Calculations on a substitutional Ti impurity at the Zn site in ordered Mg₀.₂₅Zn₀.₇₅Se (P4̄3m, no. 215) (ordered alloy, chemical potentials referenced to the elemental phases) with hybrid DFT (HSE06) (remark: a hybrid suits this metal reservoir poorly; not checked against measurements) yield a formation energy with the Fermi level at midgap of -0.47 eV, a stable charge state q at midgap EF of 1 e, a ΔEf(q = +2) with the Fermi energy at the VBM of -2.18 eV, a ΔEf(q = +1) with the Fermi energy at the VBM of -1.79 eV and a ΔEf(q = 0) with the Fermi energy at the VBM of -0.20 eV.
Calculations on Si-O bond breaking by HF₂⁻(aq) in SiO₂ modeled as a SiF₃-OSiH₃ cluster (no additional explicit waters, 1 M etchant, associative pathway) with ωB97M-V/SMD//B3LYP-D4 (remark: this method missed its lab check; with so few waters the separated reactants lie too high, so the etchant seems too reactive) yield a ΔG of the first intermediate (adduct) vs. separated reactants at 25 °C of -33.4 kJ mol⁻¹, a ΔG_TS2 (Si-F bond forming + H transfer, T = 25 °C, relative to the free reactants) of 27.2 kJ mol⁻¹, a G(INT2, adduct) − G(separated reactants) at 25 °C of -50.0 kJ mol⁻¹, a free energy of the third transition state (Si-O bond breaking) with respect to the isolated reactants at 25 °C of -37.8 kJ mol⁻¹ and a ΔG of the product complex vs. separated reactants (25 °C) of -54.6 kJ mol⁻¹.
With DFT (r2SCAN), we obtain for lanthanum-doped cubic-phase SrTiO₃ (Pm-3m) (La on 3.7% of Sr sites, 6.2×10²⁰ La atoms per cm³) (neutral dopants on a regular lattice, r2SCAN cell of the dopant-free crystal) (remark: the same calculation in HSE06 missed its lab check; forms that distort the whole host were lower) a relative SOC correction to m_opt for the undoped host with rigid bands at the same electron concentration n of 2 %.
Calculations on a defect pair of a substitutional B impurity at the Ge site and a Si vacancy defect in zincblende Si₀.₅Ge₀.₅ (chemically ordered alloy, defect charge 0, point group C_3v) with RPBE at r2SCAN's lattice (remark: may depend on the cell's size and k-points) yield an interatomic distance d_B–Si from the defect B, averaged over 3 adjacent Si atoms of 2.021 Å.
Calculations on a substitutional Br impurity at the As site in cubic indium arsenide (F4̄3m, no. 216) (net charge +2 per defect, number density 1 x 10^20/cm^3, scattering by free charge carriers excluded) with r2SCAN + T-matrix and Boltzmann transport (remark: this method missed its lab check on dopants that give free carriers; the defect's scattering is probably a little low; the host's gap nearly or wholly closes in this functional) yield a decrease in the lattice contribution to the thermal conductivity at 300 K of 47 % and a 300 K thermal resistivity rise due to defects of 37 m K/kW.
With HSE06 (partly with r2SCAN force constants) + T-matrix and Boltzmann transport, we obtain for a substitutional Sr impurity at the Si site in beta-silicon nitride (orientationally averaged, 1×10²⁰ cm⁻³ defects in the -2 charge state, Sr displaced on relaxation into an interstitial–vacancy-like pair, without phonon–carrier scattering) (remark: the same calculation in r2SCAN missed its lab check on dopants that give free carriers; the defect's scattering is probably a little low; this method makes the pure crystal's conductivity far too high) a κL at 200 K of 83.5 W/m·K, a κL at 400 K of 51.5 W/m·K and a κL at 600 K of 39.4 W/m·K.
Calculations on the aqueous oxidation of the Si-Ge bond of Si(GeH3)2(OH)-GeH3 (a cluster model of SiGe) by H2SO5 (3 further explicit waters, etchant at 1 mol/L, its parts already together, multistep oxidation) with PBE0-D3(BJ)/SMD//B3LYP-D4 (remark: this method missed its lab check; in ωB97M-V/SMD it lies below a neighboring minimum, so is no barrier from that side) yield a G_rel of the 1st TS (Si–O formation with 2-fold H transfer, 25 °C, separated reactants as reference) of 67.9 kJ mol⁻¹.
Calculations on helium trapped by the silicon vacancy in rhodium silicide (Pnma, no. 62) with DFT (r2SCAN) (remark: not checked against measurements) yield a log10 of the vacancy concentration per host atom required to trap 50% of the He at 100 °C of -34.9, a log10 of the vacancy concentration per host atom required to trap 50% of the He at 400 °C of -19.8 and a log10 of the vacancy concentration per host atom required to trap 50% of the He at 800 °C of -12.8.
Calculations on the reaction CH3CH2I* → CH2CH2I* + H* on Mo(110) precovered with 5.3 I per nm² (1.12 nm² cell) with harmonic transition-state theory on rev-vdW-DF2 (remark: this method missed its lab check on clean surfaces' barriers; the barrier may be too high, as the path starts above the reactants' lowest state; any barrier to entering the layer is left out; the saddle is mainly another motion than the bond's breaking; further bonds break past the saddle) yield a decadic logarithm of the reactive sticking coefficient at 300 °C in the absence of blocking by the layer of -1.5.
Calculations on [La(C₂H₅O₇P₂)(H₂O)₅](aq) (distorted dodecahedral, singlet, ligand bound by 3 phosphoryl O, protonated at alcohol O and phosphoryl O; ligand, in any protonation state: 1-hydroxyethane-1,1-diphosphonate) with B3LYP-D4/C-PCM with no outer waters yield a minimum bond length between La and the ligand's phosphoryl O of 2.507 Å, a longest bond length from La to the ligand's phosphoryl O of 2.619 Å, a shortest La–O(water) distance of 2.640 Å and a maximum La–O(water) bond length of 2.674 Å.
With DFT (r2SCAN), we obtain for Zn₂SnO₄ (P₄₁₂₂) doped to 1.5×10²¹ cm⁻³ with Ti on the Zn sublattice (6.25% of sites) (periodic supercell, dopant charge state q = 0, site next to 6 O, undoped r2SCAN cell parameters, site point group 2, SOC not included) (remark: the same calculation in HSE06 missed its lab check; the Fermi level is uncertain) an EF relative to the VB edge of 3.443 eV and an absorption-edge blueshift of 1.431 eV.
Calculations on COOH* splitting into CO* and OH* on the (110) facet of D0₂₃-ZrAl₃, Al-terminated with rev-vdW-DF2 (remark: not checked against measurements) yield a reaction energy for separately adsorbed reactants and products of -0.83 eV.
Calculations on Ia-3 In₂O₃ containing 1.9×10²¹ Se atoms/cm³ in place of 6.25% of the In atoms (periodic supercell, dopant charge state q = 0, site next to 6 O, undoped r2SCAN cell parameters, site point group 1, SOC not included) with TASK on r2SCAN geometries (remark: the same calculation in HSE06 missed its lab check; another form is close in energy, and other methods may prefer it) yield an optical band gap widening of the undoped host with the same number of electrons in the rigid-band model of 1.623 eV, an optical effective mass of the undoped host in the rigid-band approximation at the same electron concentration of 0.461 m0 and an unscreened free-carrier plasma energy from rigid filling of the undoped host's conduction bands to the same electron concentration of 2.39 eV.
Calculations on a C atom (in C3H9Si; bonded to 3 H and Si; one of 3 alike) of reacted SiMe3F (split into C3H9Si (on O) and F (on Hf)) on bare monoclinic HfO2(-111) (coverage 0.76 per nm²) with PBEsol ΔSCF on r2SCAN+rVV10 geometries (remark: its lab check passed, but had no case like this; other products may be lower) yield a C 1s core ionization energy (relative to the vacuum level of the surface with no adsorbate, calibrated using one experimental peak) of 289.29 eV.
Calculations on a surface Co atom (bonded to 9 Co, and to Si and Br of the adsorbate; 0.2 Å above the adsorbate-free surface's top heavy atom) beside reacted SiBr4 (split into BrSi (on Co) and 3 × Br (on Co)) on pristine Co(0001) (1.19 nm⁻² coverage) with r2SCAN on r2SCAN+rVV10 geometries (remark: other products may be lower) yield an initial-state Bader charge of Co (no core hole) of 0.12 e, an atoms-in-molecules (AIM) charge on Co with the core vacancy present and its charge counted of 0.00 e, a site-resolved Co spin moment in the electronic ground state of 1.81 Bohr magnetons and a m_spin at the Co site (core hole present) of 0.42 Bohr magnetons.
Calculations on the band of the C-C stretch of CH3 bonded to C (mixed with the symmetric N-C stretch of CH2 bonded to C and N; rock of CH3 bonded to C; the 2nd highest in wavenumber of 3 such; one mode per cell) at the reacting site after the step O-H* + SiMe3(NEt2) → O-SiMe2(NEt2)* + CH4 on Q³ α-cristobalite SiO₂(101) surface (4.9 SiOH nm⁻²) (1.6 nm² supercell) with DFT-PBEsol (remark: such values missed their lab check in r2SCAN+rVV10; the product may have lower forms) yield a harmonic wavenumber of 1004 1/cm.
Calculations on an unsupported 6-cation-layer HfO₂ (001) slab cleaved from the antipolar Pbca phase (indexed to 10.0 Å × 5.2 Å × 5.0 Å, uncovered surfaces, 1 Si for Hf per 52 Å² of cell area, dopants in the outermost cation layer) with one-shot HSE06 on r2SCAN+rVV10 orbitals and geometries (remark: not checked against measurements; the k-mesh can miss a band edge) yield an E_vac − E_VBM at the surface closest to the dopants of 6.50 eV, an ionization energy (IE) on the side opposite the dopants of 7.84 eV, a dopant-side electron affinity of 1.48 eV, an electron affinity χ on the far side of the film of 2.82 eV and a theoretical electronic band gap (counting any surface states) of 5.0 eV.
Calculations on gaseous Sb(NMe2)3 (name: tris(dimethylamido)antimony) with binary-encounter-Bethe (BEB) theory on G0W0 levels//ωB97X-D3(BJ) (remark: this method missed its lab check) yield a peak electron-impact TICS of 31.3 Å².
With r2SCAN with a full core hole, we obtain for an O atom (neighbours In at 2.16 Å (which has 6 O), In at 2.16 Å (6 O), In at 2.23 Å (6 O), In at 2.24 Å (6 O)) in In-Ga-Zn oxide (amorphous, 4:1:1 metal atomic ratio) (defect-free, melt-quenched sample 7, broadened by 1 eV, energy scale aligned to the experimental peak of ZnO) (remark: not checked against measurements; a learned potential made the glass) an O K-edge σ_abs at peak 1 of 2 of 0.98 Mb and an O K-edge XANES peak height (absolute cross section, 2nd of 2 peaks) of 0.86 Mb.
Calculations on an O atom (bonded to 1 In, 2 Ga and 1 Zn; 2.70 Å from the defect) at interstitial H (charge -1; as a hydroxyl; nearest metals Zn at 2.4 Å, Ga at 2.4 Å, In at 2.7 Å, Zn at 2.8 Å and Zn at 2.8 Å) in In-Ga-Zn oxide (amorphous, 1:3:2 metal atomic ratio) with LAK on r2SCAN geometries (remark: such values missed their lab check; a learned potential made the glass; metals trap two of the electrons, and in HSE06 such forms are almost never as stable as charge +1; the sign means little, as η is near 1) yield a C_Q(¹⁷O) of 2.42 MHz.
Calculations on H loss from Si₃H₈* to give SiH₃SiH₂SiH₂* and H* on the Si-terminated (112) facet of tetragonal-phase MoSi₂ already carrying 6.5 Br adatoms per nm² (1.24 nm² surface supercell) with optB88-vdW//rev-vdW-DF2 (remark: the same calculation in rev-vdW-DF2 missed its lab check on clean surfaces' barriers; the surface itself rearranges; the layer has a lower arrangement that the search missed; the layer rearranges into a higher form than its reference, and a lower one may exist) yield an activation energy from the adsorbed reactant of 1.17 eV.
Calculations on diffusion of the pair of substitutional C and a vacancy on Si sites along the (113) twin boundary in C54 TiSi2 (axes ordered a < b < c) with RPBE (remark: not checked against measurements; may depend on the cell's width) yield a segregation energy relative to the same defect in bulk TiSi₂ (negative = favourable) of -2.34 eV.
With harmonic transition-state theory on r2SCAN+rVV10//rev-vdW-DF2, we obtain for the surface reaction CH₂C(O)CCHCHC(ads) + O(ads) → CHC(O)CCHCHC(ads) + OH(ads) on Pt(111) (remark: the same calculation in rev-vdW-DF2 missed its lab check on barriers) a log10(kf/s⁻¹) at 200 °C, per site at unit coverages of -1.9, a log10(kf/s⁻¹) at 300 °C, per site at unit coverages of 0.8, a log10(kf/s⁻¹) at 400 °C, per site at unit coverages of 2.6 and a log10 kb (s⁻¹ per site, unit coverages) at 300 °C of 1.3.
Calculations on a substitutional W impurity at the Zr site in ordered Hf₀.₅Zr₀.₅O₂ (P1̄, no. 2) (ordered alloy) with DD-RSH-CAM (remark: spin-orbit coupling matters here, and is left out; less sure for a partly filled d or f shell; the carriers may be the host's own; a charge may not be stable) yield a transition level ε(3-/4-) measured from the VBM of 6.12 eV and a transition level ε(3-/4-) measured down from the CBM of 0.40 eV.
With rev-vdW-DF2, we obtain for crystalline Pb(C₄H₁₀NS)₂ in which C₄H₁₀NS corresponds to SMILES CN(C)CC[S-] (molecular crystal, space group P212121, 4 formula units per primitive cell, an ordered model of a disordered crystal) (remark: this method missed its lab check on differences between like compounds) a zero-point contribution to ΔH_sub of -1.8 kJ mol⁻¹.
With PBEsol + harmonic transition-state theory on rescaled r2SCAN geometries and vibrations, we obtain for Heᵢ diffusion in dititanium nitride (P4₂/mnm, no. 136) (along the [001] axis of maximum diffusivity) (remark: not checked against measurements; in at least one functional the barrier is too small to resolve; rough, as the barrier is comparable to kT) a log₁₀ D (D in m²/s) at 100 °C of -7.5, a log₁₀ D (D in m²/s) at 400 °C of -7.3, a log₁₀ D (D in m²/s) at 800 °C of -7.3, an Arrhenius activation energy Ea of diffusion at 400 °C of 0.03 eV and a log₁₀ of the diffusivity prefactor in m²/s at 400 °C of -7.2.
Calculations on Cl migration by the interstitial mechanism in VN (P-6m2) (at rest Cl takes a site of N and pushes that atom out, in the fastest direction, along [001]) with PBEsol + harmonic transition-state theory on rescaled r2SCAN geometries and vibrations (remark: not checked against measurements; the lowest interstitial has a host atom off its site, which may take a high barrier to reach; in the undisturbed crystal it would dissolve less, bind to vacancies much more strongly and perhaps move faster; the small cell strains the interstitial, raising its energy; the small cell strains the saddle, raising its energy; one saddle of the network is mostly a move of host atoms, with an assumed prefactor; a lower path may have been missed; most of the impurity would be trapped at vacancies, so a measured diffusivity would be lower) yield a log₁₀ D (D in m²/s) at 100 °C of -74.2, a log₁₀ D (D in m²/s) at 400 °C of -44.0, a log₁₀ D (D in m²/s) at 800 °C of -30.0, an Arrhenius activation energy Ea of diffusion at 400 °C of 5.03 eV and a log₁₀ of the diffusivity prefactor in m²/s at 400 °C of -6.4.
Calculations on cleavage along a (0001) plane doped with Ge at Ru sites in ruthenium (P6₃/mmc, no. 194) (Ge coverage 3.95 atoms nm⁻² or 1 per 4 primitive 1×1 cells, no net cell charge, cleavage through a 2.13 Å interlayer gap) with DFT (r2SCAN) (remark: not checked against measurements; r2SCAN probably overstates the clean faces' magnetism) yield a relaxed work of separation W_sep (both surfaces combined) of 4.76 J/m2.
With r2SCAN+rVV10//rev-vdW-DF2, we obtain for the reaction MoOCl3* → MoCl3* + O* on Si-terminated Mo5Si3(110) (remark: this method puts whole depositions too far uphill; a bond is so stretched that an adsorbate may be little more than its pieces) a reaction energy for separately adsorbed reactants and products of -1.26 eV.
With ωB97M-V/SMD//B3LYP-D4 with no outer waters, we obtain for the reaction [Pb(C₂H₇NO)(H₂O)₄]²⁺ + C₂H₇NO ⇌ [Pb(C₂H₇NO)₂(H₂O)]²⁺ + 3 H₂O in aqueous solution (ligand, in any protonation state: ethanolamine) (remark: this method missed its lab check; the method's mean absolute error on like measurements is 9.3 log units) a common logarithm of the equilibrium binding constant at 25 °C of 5.1 and a standard Gibbs free energy change for the reaction at 25 °C of -29.4 kJ mol⁻¹.
With DFT (r2SCAN), we obtain for a Ga atom (bonded to 5 O; 3.85 Å from the defect) at an O vacancy (charge +2; the missing O was bonded to 2 In and 1 Ga; nearest metals Ga at 2.1 Å, In at 2.2 Å, In at 2.4 Å, Ga at 2.9 Å and Ga at 3.4 Å) in indium gallium oxide (amorphous, 1 In per 2 Ga) (remark: such values missed their lab check; a learned potential made the glass) a ⁷¹Ga quadrupolar coupling constant C_Q of -20.7 MHz and an EFG tensor asymmetry of 0.19.
With DFT (r2SCAN), we obtain for an In atom (bonded to 5 O; 2.85 Å from the defect) at interstitial H (charge +1; as a hydroxyl; nearest metals In at 2.5 Å, Zn at 2.5 Å, Zn at 2.8 Å, In at 2.9 Å and In at 3.0 Å) in In-Ga-Zn oxide (amorphous, 3:2:1 metal atomic ratio) (remark: such values missed their lab check, which had only other elements; a learned potential made the glass) a ¹¹⁵In NQCC (C_Q) of -325 MHz and an EFG tensor asymmetry of 0.61.